Crystal	System	Method	Cr-C distance [Å]
gaseous CrMe⁻	quintet, anion of: methylchromium	ωB97X-D3(BJ)	2.110